First-principles data

At the B2GP-PLYP-D3(BJ)//ωB97X-D3(BJ) level, the gas-phase dissociative ionization e⁻ + MeCp → C6H6⁺ (SMILES CC1=CC=C[C]1) + H + 2 e⁻ (parent molecule: methylcyclopentadienyl radical) (remark: not checked against measurements; a ground state's spin is unsure) shows a thermochemical threshold energy at 0 K of 12.83 eV.
According to transition-state theory on rev-vdW-DF2//r²SCAN+rVV10, the reaction [C5H7O2]* + HfCp2Cl2 → Cl* + [C5H7O2]Hf(C5H5)2Cl (HfCp2Cl2 = dichlorobis(cyclopentadienyl)hafnium) at a full inhibitor layer of acetylacetone (enol) (bound by Hacac + NH2* → C5H7O2* + NH3; 3.4 per nm²), less one molecule per cell, on amorphous Si3N4, surface groups: 4.3 NH2/nm² + 4.3 NH/nm² (1.16 nm² supercell, gas pressure 10 Pa) (remark: not checked against measurements; a higher saddle may lie on the way; a spectator ligand has slipped on or left its metal; from a constrained structure, not a true saddle; its edge-sharing tetrahedra may be unusually reactive; one patch of a glass that a learned potential made; the slab has a lower form; with estimated vibrations) has a log10 of the net rate per site in s⁻¹, ignoring competing reactions (150 °C) of -37.0, a log10 of the net rate per site in s⁻¹, ignoring competing reactions (250 °C) of -30.4 and a log10 of the net rate per site in s⁻¹, ignoring competing reactions (350 °C) of -25.9.